Computed values

the reaction CO2* → CO* + O* on Ru(10-15) precovered with 8.9 CO per nm², 1.35 nm² cell by rev-vdW-DF2 (remark: the layer rearranges into a higher form than its reference, and a lower one may exist; the search may have missed a lower arrangement of the layer) -> O-C distance in the transition state (breaking bond) 1.90 Å, magnitude of the transition state's imaginary frequency (rigid slab) 416 cm-1, net Bader charge on the adsorbate in the transition state -1.14 e, zero-point correction to the forward barrier -0.06 eV
CF$_2$O* → CF$_2$* + O* on Pt(111) by rev-vdW-DF2 -> O-C distance in the transition state (breaking bond) 2.70 Å, magnitude of the transition state's imaginary frequency (rigid slab) 92 cm-1, net Bader charge on the adsorbate in the transition state -0.61 e, zero-point correction to the forward barrier -0.06 eV